Simulation summary

A P–Mn defect pair (PN–MnGa) in gallium nitride (charge +1, spin 3/2, about Cs symmetry, nucleus: Mn with 3 N at 1.88 to 1.89 Å and 1 P at 2.21 Å, part of the defect and with the most spin) was studied in HSE06 hybrid DFT (remark: transition-metal guests' couplings missed their lab check; the orbital term is left out, and may be large), where its manganese-55 hyperfine tensor eigenvalue closest to zero equals -55.6 MHz, its ⁵⁵Mn principal HFCC Aii (intermediate in magnitude) equals -61.5 MHz, its largest-magnitude principal value of the ⁵⁵Mn hyperfine tensor equals -85.1 MHz and its ⁵⁵Mn A_iso (core-polarisation contribution) equals -259 MHz.